We ran r2SCAN meta-GGA on Tl2Zr3OF12 in R-3m, #166 and found that its rms displacement at 298 K (Tl, c) is 0.176 Å, its rms displacement at 298 K (Tl, perpendicular to c) is 0.154 Å, its rms displacement at 298 K (Zr, c) is 0.081 Å, its rms displacement at 298 K (Zr, perpendicular to c) is 0.067 Å, its rms displacement at 298 K (O, c) is 0.105 Å and its rms displacement at 298 K (O, perpendicular to c) is 0.071 Å.

When β-Zn3As2O6 is calculated with r2SCAN meta-GGA, the rms displacement at 298 K (Zn, a) is 0.118 Å, the rms displacement at 298 K (Zn, b) is 0.102 Å, the rms displacement at 298 K (Zn, c) is 0.112 Å, the rms displacement at 298 K (As, a) is 0.105 Å, the rms displacement at 298 K (As, b) is 0.101 Å and the rms displacement at 298 K (As, c) is 0.103 Å.